Computed values

[SOGGA] TaWAu8 in Cmmm, orthorhombic: mean atomic volume = 17 Å^3/atom
[rev-vdW-DF2] 3R-TaSe2: electronic DOS in a window of about ±0.2 eV centered on the Fermi energy = 0.818 states/eV per atom, mean Fermi velocity ⟨vF⟩ = 2.618 10⁵ m/s
[CHGNet 0.3.0+D3(BJ) (machine-learned potential)] SO2 in P21, monoclinic, at 1.5 gigapascals (remark: doubtful: it relaxed to a cell whose proportions differ from the given one's by over 8%): lowest optical phonon frequency at Γ (imaginary shown as negative) = 82.29 cm⁻¹
[r2SCAN] CuPtF6 in R-3, rhombohedral: electronic DOS in a window of about ±0.2 eV centered on the Fermi energy = 0.647 states/eV per atom, spin polarisation near the Fermi level = -100 %, maximum site-projected spin moment = 0.793 Bohr magnetons
[HSE06] Na3Sr3AsSb2 in P-62m, hexagonal: mean atomic volume = 30 Å^3/atom
[PBEsol] Hg6S3Se2Te in P31m, trigonal: bulk modulus B0 = 52 GPa
[r²SCAN+D3(BJ)] Li2BiSbSe4 in P2/m, monoclinic, lattice parameters set to Li2BiSbS4 values: lowest optical phonon frequency at Γ (imaginary shown as negative) = 52.22 cm⁻¹
[PBEsol] SrMgAg2Si2 in P-3m1: elastic constant C33 = 89.58 GPa, elastic constant C44 = 30.40 GPa, free-carrier plasma energy averaged over all directions = 4.757 eV, ab-plane unscreened plasma frequency = 4.998 eV, free-carrier plasma energy in the c direction = 4.234 eV, ρ0λ averaged over transport directions = 15.15 10⁻¹⁶ Ω m²